When an O vacancy (VO) in tetragonal zirconium silicate in No. 141 (overall spin moment 1 μB when the defect charge is -1, 0 μB when it is -2, metastable arrangement when it is -1) is calculated with HSE (remark: the spin is unsure), the mass-weighted atomic displacement between the relaxed -1 and -2 charge states is 2.66 amu^½ Å and the largest single-atom relaxation between charge states -1 and -2 is 0.25 Å.